{"compound": "atomic H adsorbed on Ir(211) precovered with 1.6 (EtCp) per nm²", "system": "1.82 nm² cell", "method": "r²SCAN+rVV10//rev-vdW-DF2", "remark": "the same calculation in rev-vdW-DF2 missed its lab check on clean surfaces; the clean surface's cell may differ in width", "weakening of adsorption relative to the clean surface (positive if weaker) [eV]": 0.00}
{"compound": "hydroxylated (-111) surface of monoclinic HfO2 with 2.3 terminal and 2.3 bridging OH groups per nm²", "system": "surface Hf atom (bonded to 6 O, and to Cl of the adsorbate; 1.6 Å below the adsorbate-free surface's top heavy atom; one of 2 alike) beside intact adsorbed AlMeCl2, coverage 0.76 × 10¹⁴ cm⁻²", "method": "r²SCAN ΔSCF on r²SCAN+rVV10 geometries", "remark": "its lab check passed, but had no case like this; a bond of the surface opens; less sure for a transition metal in a compound", "Hf 4f7/2 core-level shift with respect to the substrate line [eV]": 0.17, "Hf 4f7/2 BE shift from the substrate line (initial-state part only) [eV]": 0.09, "screening component of the substrate-referenced hafnium 4f7/2 binding-energy shift [eV]": 0.08}
{"compound": "decomposition of Ni(PF3)4(g) into Ni(s) and 4 PF3(g)", "method": "optB88-vdW//rev-vdW-DF2", "remark": "this method missed its lab check, putting depositions too far uphill", "reaction free energy at 200 °C with each gas at 1 bar [eV]": -0.67, "reaction free energy at 300 °C with each gas at 1 bar [eV]": -1.15, "reaction free energy at 400 °C with each gas at 1 bar [eV]": -1.62}
{"compound": "O_i near the a-Al2O3/a-InGaZnO4 interface", "system": "depth 0.5 Å in amorphous InGaZnO4 measured from interface 2, bonds to 1 O and 1 Zn in the +2 charge state and to 1 Al, 2 In and 1 Zn in the -2 state", "method": "TASK", "remark": "one site in one model; not converged with the cell's size; its depth differs with its charge; the same calculation in HSE06 missed its lab check", "effective U for charge state 0 [eV]": -0.08}
{"compound": "In-Ga-Zn oxide (amorphous, 1:4:1 metal atomic ratio)", "system": "O atom (bonded to 1 In and 2 Ga; 2.90 Å from the defect) at an O vacancy (charge 0; the missing O was bonded to 1 In and 2 Ga; nearest metals Ga at 1.8 Å, In at 1.8 Å, Ga at 2.6 Å, Ga at 3.3 Å and Ga at 3.3 Å)", "method": "DFT-r2SCAN", "remark": "such values missed their lab check; a learned potential made the glass", "¹⁷O quadrupole coupling C_Q (eQV_zz/h) [MHz]": 5.23, "asymmetry η_Q of the quadrupole coupling tensor": 0.52}
{"compound": "amorphous In-Ga oxide (In:Ga = 2:1)", "system": "In atom (with a share of the trapped electrons; neighbours O at 2.12, 2.19, 2.20 and 2.27 Å; nearest metal In at 2.77 Å; 3.79 Å from the defect) at interstitial H (charge -1; as a hydroxyl; nearest metals In at 2.4 Å, In at 2.5 Å, In at 2.5 Å, In at 2.6 Å and Ga at 3.0 Å)", "method": "DFT-r2SCAN", "remark": "not checked against measurements; a learned potential made the glass; metals trap two of the electrons, and in HSE06 such forms are almost never as stable as charge +1; includes a lasting rearrangement of the glass; without the cell's charged background, about 0.2 eV higher per unit of positive charge; with the core hole its sign may differ", "initial-state In 1s binding energy relative to the average for indium in the defect-free film [eV]": 0.04, "ΔE_B(In 1s, initial state) with respect to the same site in the defect-free cell [eV]": 0.38}
{"compound": "individual Ta atom on the (100) surface of Pd", "method": "r²SCAN+rVV10", "remark": "this method missed its lab check on barriers; the adatom is metastable, as it's lower once it enters or rearranges the surface; the slab's magnetism may be an artefact", "activation energy for adatom exchange with a surface atom [eV]": 0.170}
{"compound": "amorphous In-Ga-Zn oxide (In:Ga:Zn = 1:3:2)", "system": "Ga atom (with a share of the trapped electrons; neighbours O at 1.85, 2.01 and 2.08 Å; nearest metal Zn at 2.57 Å; 1.59 Å from the defect) at an O vacancy with one H 2.1 Å away (charge -1; as H on metal; the missing O was bonded to 1 In, 1 Ga and 1 Zn; the metals nearest to the vacant site are Zn at 1.5 Å, Ga at 1.6 Å, In at 2.4 Å, Ga at 3.1 Å and Zn at 3.3 Å)", "method": "HSE06 ΔSCF on r²SCAN geometries", "remark": "not checked against measurements; a learned potential made the glass; the structure isn't a minimum in HSE06; metals trap two of the electrons, and in HSE06 such forms are almost never as stable as charge +1; without the cell's charged background, about 0.2 eV higher per unit of positive charge", "core-electron binding energy shift ΔCEBE of Ga 2p from the Ga mean in the defect-free film [eV]": -0.52}
{"compound": "α-cristobalite SiO2(101) with 4.9 single silanols per nm²", "system": "C atom (in C12H29HfN3; bonded to 3 H and C; one of 6 alike) of the adsorbed product of the step O-Hf(NEt2)3* + H → O-Hf(NEt2)2(NEtCHMe)* + H2 (earlier: Hf(NEt2)4 binds at O-H and loses NEt2 as HNEt2), coverage 0.61 per nm²", "method": "PBEsol ΔSCF on r²SCAN+rVV10 geometries", "remark": "not checked against measurements; the product may have lower forms", "core-level C 1s binding-energy shift (relative to C bonded to 3 H and C in gaseous Hf(NEt2)4) [eV]": -0.07}
{"compound": "adsorbed NO on Rh(111) (cyclopentadienyl precoverage 1.9 nm⁻²)", "system": "A = 1.57 nm²", "method": "optB88-vdW//rev-vdW-DF2", "remark": "the same calculation in rev-vdW-DF2 missed its lab check on clean surfaces; the clean surface's cell may differ in width", "weakening of adsorption relative to the clean surface (positive if weaker) [eV]": -0.12}
{"compound": "elementary step Si2H6* → SiH3SiH2* + H* on CoSi(100) (Co/Si termination, CO precoverage 3.4 nm⁻²)", "system": "A = 1.17 nm²", "method": "RPBE//rev-vdW-DF2", "remark": "not checked against measurements; it may split as it lands", "reaction energy for separately adsorbed reactants and products [eV]": -0.44}
{"compound": "monoclinic ZrO2", "space_group": "P21/c", "system": "Cl on O's site next to Mg on Zr's site, in its lowest form at each charge", "method": "DFT-r2SCAN", "remark": "the supercell may bias an open shell's anisotropy; unreliable, as a carrier is only weakly bound; not checked against measurements", "dE_f/dε_∥ ((001) biaxial strain, tension positive, charge state -2, E_F = E_VBM) [meV/%]": -189, "strain derivative of the defect formation energy under uniaxial tension along [100], charge state -2, Fermi level at the VBM [meV/%]": -122}
{"compound": "the reaction Pt(MeCp)(CH3)3(g) + 26 O3(g) → Pt(s) + 9 CO2(g) + 26 O2(g) + 8 H2O(g)", "method": "rev-vdW-DF2", "remark": "this method missed its lab check, putting depositions too far uphill", "E_elec(products) − E_elec(reactants) [eV]": -89.12, "reaction free energy at 200 °C with each gas at 1 bar [eV]": -99.44, "reaction free energy at 300 °C with each gas at 1 bar [eV]": -101.69, "reaction free energy at 400 °C with each gas at 1 bar [eV]": -103.88}
{"compound": "the gas-phase ligand exchange Mo(CH3)F5 + Al(CH3)3 → Mo(CH3)2F4 + Al(CH3)2F", "method": "PW6B95-D3(BJ)//ωB97X-D3(BJ) (ωB97X-V for some structures)", "remark": "not checked against measurements", "ΔH‡ (298 K, singlet path, vs. separated reactants) [kJ/mol]": -49.0}
{"compound": "a-InZnO (In:Zn = 1:2)", "system": "O atom (neighbours Zn at 1.95 Å (which has 4 O), In at 2.09 Å (6 O), Zn at 2.18 Å (5 O), In at 2.19 Å (5 O)), no defects, quench #4, broadening = 1 eV, energy calibrated to expt. ZnO peak", "method": "r²SCAN with half a core hole", "remark": "not checked against measurements; a learned potential made the glass", "O K-edge absorption cross section at the 1st of 3 peaks [Mb]": 0.89, "σ_peak (O K-edge, 2nd of 3 peaks) [Mb]": 0.97, "O K-edge XANES peak cross-section (peak 3 of 3) [Mb]": 0.41}
{"compound": "a-GaZnO (Ga:Zn = 1:1)", "system": "O atom (bonded to 2 Ga and 1 Zn; 3.18 Å from the defect) at an O vacancy holding one H (charge -1; as H on metal; the missing O was bonded to 1 Ga and 3 Zn; nearest metals Zn at 1.7 Å, Zn at 1.9 Å, Ga at 2.2 Å, Zn at 2.6 Å and Ga at 3.2 Å)", "method": "LAK on r²SCAN geometries", "remark": "such values missed their lab check; a learned potential made the glass; metals trap two of the electrons", "¹⁷O quadrupole coupling C_Q (eQV_zz/h) [MHz]": 4.85}
{"compound": "α-alumina", "system": "Ca at the Al position (CaAl), charge 0, spin 1/2, about C1 symmetry, nucleus: Al with 6 O at 1.80 to 2.03 Å, 1.96 Å from the atom with the most spin", "method": "DFT-HSE06", "remark": "the isotropic part lacks core polarization", "isotropic ²⁷Al HFCC [MHz]": -14.5, "b(²⁷Al) = (A_∥ − A_iso)/2 [MHz]": -0.56}
{"compound": "transition structure for MoH(CH2CHCHCH2)2(OH) formation from Mo(CH2CHCHCH2)2 and H2O by gas-phase oxidative addition", "system": "via the spin-singlet route", "method": "ωB97X-D3(BJ)", "distance between the O and H atoms of the bond being broken [angstrom]": 1.36, "order of the breaking oxygen-hydrogen bond from Mayer analysis": 0.36, "length of the developing molybdenum–oxygen bond [angstrom]": 2.13, "BO_Mayer(Mo–O) of the forming bond": 0.57, "length of the developing molybdenum–hydrogen bond [angstrom]": 1.70, "BO_Mayer(Mo–H) of the forming bond": 0.49}
{"compound": "hydrolytic Si–N scission mediated by aqueous H3PO4 in a Si(NH2)2F-NH2 cluster representing silicon nitride", "system": "3 additional explicit water molecules, 1 M etchant, associative pathway, not the lowest path found", "method": "ωB97M-V/C-PCM//B3LYP-D4", "remark": "this method missed its lab check; ωB97M-V's Si-N barriers are far below those from measured etch rates", "Gibbs free energy of activation ΔG‡ at 25 °C for the greatest climb from the reactants or any previously reached minimum [kJ/mol]": 68.4}
{"compound": "surface reaction SiH2Cl2* → SiH2Cl* + Cl* on the silicon-terminated (111) face of C54-phase TiSi2 at an initial CH3CH(CH3)O coverage of 4.4 per nm²", "system": "A = 1.36 nm²", "method": "harmonic transition-state theory on rev-vdW-DF2", "remark": "this method missed its lab check on clean surfaces' barriers; the surface itself rearranges; the layer rearranges into a higher form than its reference, and a lower one may exist; the layer has a lower arrangement that the search missed; counts from the reactant's rearranged layer; the top may be too high, as its layer is in a higher form than the reactant's; the search may have missed a lower arrangement of the layer; getting through the layer probably has a higher barrier", "log10(k_rev/s⁻¹) at 300 °C, per site at unit coverages": 5.6}
{"compound": "the gas-phase dissociative ionization e⁻ + BH(NMe2)2 → BH(NMe2) + NMe2⁺ (rearranged) + 2 e⁻", "method": "CCSD(T)//ωB97X-D3(BJ)", "remark": "not checked against measurements", "0 K thermochemical threshold energy [eV]": 10.55}
{"compound": "S diffusion along the [1-100] symmetric tilt boundary with a (11-24) boundary plane in hcp Ru", "method": "RPBE", "remark": "the same calculation in r2SCAN missed its lab check", "energy of substitutional S relative to the lowest-energy S configuration there [eV]": 0.07, "ΔE(S_Ru–V_Ru) vs. the lowest-energy S configuration there [eV]": 1.07, "excess energy of interstitial or interstitialcy S over the most favorable S state there [eV]": 0.00}
{"compound": "Si(100)-2×1 surface saturated with H–Si–Si–OH dimers, all oriented the same way within a row", "system": "C atom (in a molecule with no bond to the surface; bonded to H and 2 C; one of 5 alike) of intact adsorbed benzaldehyde, coverage 0.85 × 10¹⁴ cm⁻²", "method": "r²SCAN ΔSCF on r²SCAN+rVV10 geometries", "remark": "not checked against measurements; the surface is metastable, as it has a lower form; at best metastable, as a reacted form is lower", "initial-state part of the C 1s shift (relative to C bonded to H and 2 C in gaseous benzaldehyde, a mean over 5 such atoms) [eV]": 0.49}
{"compound": "bare Mo(110)", "system": "band of the bend of CH bonded to two C and two Mo (mixed with the C-C stretch of CH bonded to two C and two Mo; C-C stretch of CH bonded to two C and Mo; the 5th highest in wavenumber of 7 such; one mode per cell) at the reacting site before the step C5H5* → C5H4* + H* (earlier: Cp is adsorbed alone), 1.1 nm² cell", "method": "r²SCAN+rVV10", "participation of the named motion in the band [%]": 34}